{"formula": "a-InZnO (In:Zn = 1:5)", "case": "12 In atoms, defect-free, quenched sample 2", "xc": "r²SCAN with semicore states", "remark": "such values missed their lab check, which had only other elements; a learned potential made the glass", "site-averaged absolute value of C_Q for ¹¹⁵In (all In sites) [MHz]": 158, "mean indium-115 quadrupolar coupling magnitude C_Q for the 8 atoms with 5 oxygen nearest neighbours [MHz]": 169, "mean indium-115 quadrupolar coupling magnitude C_Q for the 4 atoms with 6 oxygen nearest neighbours [MHz]": 134}
{"formula": "InGaZnO4 quenched into the amorphous state at 270 K ps⁻¹", "case": "24 In atoms, defect-free, quenched sample 7", "xc": "LAK on r²SCAN geometries", "remark": "such values missed their lab check, which had only other elements; a learned potential made the glass", "site-averaged absolute value of C_Q for ¹¹⁵In (all In sites) [MHz]": 204, "mean indium-115 quadrupolar coupling magnitude C_Q for the 9 atoms with 5 oxygen nearest neighbours [MHz]": 227, "mean indium-115 quadrupolar coupling magnitude C_Q for the 13 atoms with 6 oxygen nearest neighbours [MHz]": 189}
{"formula": "amorphous In-Ga-Zn-O (In:Ga:Zn = 1:3:2)", "case": "12 In atoms, defect-free, quenched sample 1", "xc": "LAK on r²SCAN geometries", "remark": "such values missed their lab check, which had only other elements; a learned potential made the glass", "site-averaged absolute value of C_Q for ¹¹⁵In (all In sites) [MHz]": 248, "mean indium-115 quadrupolar coupling magnitude C_Q for the 8 atoms with 5 oxygen nearest neighbours [MHz]": 257, "mean indium-115 quadrupolar coupling magnitude C_Q for the 3 atoms with 6 oxygen nearest neighbours [MHz]": 217}
{"formula": "amorphous In-Ga oxide (In:Ga = 1:1)", "case": "36 In atoms, defect-free, quenched sample 2", "xc": "HSE06 on r²SCAN geometries", "remark": "such values missed their lab check, which had only other elements; a learned potential made the glass", "site-averaged absolute value of C_Q for ¹¹⁵In (all In sites) [MHz]": 230, "mean indium-115 quadrupolar coupling magnitude C_Q for the 13 atoms with 5 oxygen nearest neighbours [MHz]": 231, "mean indium-115 quadrupolar coupling magnitude C_Q for the 23 atoms with 6 oxygen nearest neighbours [MHz]": 230}